Computed values

RPBE//r2SCAN+rVV10 predicts that the reaction O-H* + AlMe3 → O-AlMe2* + CH4 (first ligand exchange) on α-quartz SiO2(10-10) with 7.6 vicinal silanols per nm² (1.31 nm² cell) (remark: not checked against measurements) has an adsorption energy prior to reaction, negative for binding of -0.08 eV, a net reaction energy including product desorption, from separated reactants to separated products of -1.96 eV, a reaction energy from separated reactants to adsorbed products, before desorption of -1.83 eV and an E_des of the gaseous product of -0.13 eV.